Computed values

formula & space group & functional & result \\
\hline
La2PdAg & P21/m & r2SCAN & plasma energy 3.57 eV; root-mean-square Fermi velocity 3.81 ×10⁵ m/s; product of electrical resistivity ρ and carrier mean free path λ 15.8 ×10⁻¹⁶ Ω m²; lowest plasma frequency ω_p 3.08 eV; maximum plasma frequency 3.85 eV; figure of merit ρλ along the optimal transport axis 13.5 ×10⁻¹⁶ Ω m² \\
Tl2Rh2NpS6 & C2/m & r2SCAN shifted to the HSE06 gap & RI at 589 nm (4° from the c axis) 3.69; n(589 nm) at 21° from the a axis 3.87; refractive index at 589 nm for light polarized at 15° to b 3.92 \\